With r2SCAN meta-GGA, we obtain for a Zn atom (bonded to 6 O; 2.58 Å from the defect) at interstitial H (charge +1; as a hydroxyl; nearest metals In at 2.6 Å, Zn at 2.6 Å, In at 2.6 Å, In at 2.6 Å and In at 2.7 Å) in amorphous In-Ga-Zn-O (In:Ga:Zn = 5:1:3) (remark: such values missed their lab check; a learned potential made the glass) a C_Q(⁶⁷Zn) of 9.9 MHz and a quadrupolar asymmetry parameter η_Q of 0.82.
With r2SCAN meta-GGA, we obtain for a Zn atom (bonded to 4 O at 1.99 to 2.01 Å) in a-In-Zn-O (cation ratio In:Zn = 1:3) (defect-free, quenched sample 2) (remark: such values missed their lab check; a learned potential made the glass) a C_Q(⁶⁷Zn) of -12.5 MHz and a quadrupolar asymmetry parameter η_Q of 0.45.
With LAK on r2SCAN geometries, we obtain for a Zn atom (bonded to 5 O at 1.95 to 2.46 Å) in amorphous In-Ga-Zn-O (In:Ga:Zn = 2:1:2) (defect-free, quenched sample 4) (remark: such values missed their lab check; a learned potential made the glass) a C_Q(⁶⁷Zn) of -21.6 MHz.
With HSE06 on r2SCAN geometries, we obtain for a Zn atom (bonded to 5 O at 1.93 to 2.21 Å) in amorphous InGaZnO4 (cooled at 3 K/ps) (defect-free, quenched sample 5) (remark: such values missed their lab check; a learned potential made the glass) a C_Q(⁶⁷Zn) of -18.5 MHz.
Calculations on a Zn atom (bonded to 5 O; to 4 O without the defect; 2.97 Å from the defect) at an O vacancy (charge +2; the missing O was bonded to 1 In, 1 Ga and 2 Zn; nearest metals Zn at 1.8 Å, In at 2.3 Å, Zn at 2.5 Å, Zn at 3.0 Å and Ga at 3.1 Å) in amorphous In-Ga-Zn oxide (In:Ga:Zn = 1:1:2) with LAK on r2SCAN geometries (remark: such values missed their lab check; a learned potential made the glass; includes a lasting rearrangement of the glass) yield a C_Q(⁶⁷Zn) of 26.2 MHz.
Calculations on a Zn atom (bonded to 4 O; to 5 O without the defect; 2.53 Å from the defect) at an O vacancy (charge +2; the missing O was bonded to 2 In, 1 Ga and 1 Zn; nearest metals In at 2.1 Å, Ga at 2.2 Å, Zn at 2.5 Å, Zn at 3.6 Å and In at 3.6 Å) in amorphous In-Ga-Zn oxide (In:Ga:Zn = 1:3:2) with r2SCAN meta-GGA (remark: such values missed their lab check; a learned potential made the glass) yield a C_Q(⁶⁷Zn) of 17.5 MHz and a quadrupolar asymmetry parameter η_Q of 0.57.
Calculations on a Zn atom (bonded to 5 O at 1.93 to 2.30 Å) in amorphous In-Ga-Zn-O (In:Ga:Zn = 2:2:1) (defect-free, quenched sample 8) with HSE06 on r2SCAN geometries (remark: such values missed their lab check; a learned potential made the glass) yield a C_Q(⁶⁷Zn) of -27.7 MHz.
With HSE06 on r2SCAN geometries, we obtain for a Zn atom (bonded to 4 O; 3.42 Å from the defect) at an O vacancy holding one H (charge -1; as H on metal; the missing O was bonded to 2 Ga and 2 Zn; nearest metals Ga at 1.3 Å, Zn at 1.8 Å, Zn at 2.0 Å, Zn at 3.1 Å and Ga at 3.6 Å) in amorphous In-Ga-Zn-O (In:Ga:Zn = 1:3:6) (remark: such values missed their lab check; a learned potential made the glass; metals trap two of the electrons, and in HSE06 such forms are almost never as stable as charge +1; includes a lasting rearrangement of the glass) a C_Q(⁶⁷Zn) of 26.3 MHz.